Calculations on lanthanum in place of an molybdenum atom in amorphous Mo2C (arithmetic mean over sites) with r2SCAN meta-GGA (remark: not checked against measurements; a learned potential made the glass; only 1 site gave a value; sites were chosen for an easy hop of the host's atom) yield a binding energy to a neighbouring Mo vacancy (positive if they attract) of 1.27 eV, a barrier to hop into a neighbouring Mo vacancy of 0.15 eV and an activation energy of the vacancy hop relative to Mo's own (barrier difference less binding) of -1.88 eV.

Calculations on silicon in place of an molybdenum atom in amorphous Mo2C (arithmetic mean over sites) with RPBE on r2SCAN geometries (remark: not checked against measurements; a learned potential made the glass; some hops differ from the host atom's; sites were chosen for an easy hop of the host's atom) yield a binding energy to a neighbouring Mo vacancy (positive if they attract) of 0.15 eV.